First-principles data

formula; space group; system; functional; maximum long-time d-shell magnetic moment in the paramagnetic phase [μB]; maximum instantaneous local moment of a d shell [μB]
trirutile-type NiTa2O6; -; -; PBEsol+DMFT; 1.858; 1.901
ZnV2O6; C2; (100) plane strained biaxially by +0.75%; PBEsol+DMFT; 0.037; 1.468